Ca2ZrO4 (space group Pbam); DFT-r2SCAN; density: 4.23 g/cm³; energy relative to competing phases: -7 meV atom⁻¹; cohesive energy Ec: 6.52 eV per atom